BiZr8Te15 (Cm, No. 8) / DFT-r2SCAN / formation energy -0.99 eV/atom
MgBr4Cl5 (P1, No. 1) / r2SCAN+rVV10 / formation energy -0.70 eV/atom